Task: estimate the the study of a defect in HSE06 (with r2SCAN+rVV10's lattice and size correction) result for Se vacancy in AsPSe3 [P21/c].
Answer: defect's donor level by HSE06, below the conduction-band bottom 2.13 eV, defect's acceptor level by HSE06, above the valence-band top 1.88 eV and distance of the anion vacancy's deepest level from a band edge, by HSE06 0.49 eV